| formula | system | functional | remark | net spin magnetization summed over all Al sites [electrons] | net spin magnetization summed over all Cl sites [electrons] | net spin magnetization summed over all O sites [electrons] | net spin magnetization summed over all Zr sites [electrons] |
|---|---|---|---|---|---|---|---|
| alpha-Al2O3 | Zr_Al–Cl_O center, 0 charge state, S = 1, near-C1 symmetry | r2SCAN on HSE06 geometries | the ground state is unsure | 0.10 | 0.14 | 0.50 | 1.27 |